DFT results

According to r2SCAN+rVV10, the reaction Ta-O + H2 → Ta-H + H-O of one molecule with one Ta-O bond in amorphous phase of Ta$_{2}$O$_{5}$ (at one 1.98 Å bond picked for a low transition state and for a low product, with the attacked Ta bonded to 5 O, and the leaving O to 2 Ta at an angle of 105° to the bond, with the molecule beside it, before it reacts) (remark: a learned potential made the glass) has a distance from the attacked Ta to the leaving O of 1.98 Å, a distance from the attacked Ta to the molecule's attacking H of 3.85 Å, a distance from the molecule's attacking H to the transferred H of 0.75 Å and a distance from the leaving O to the transferred H of 2.35 Å.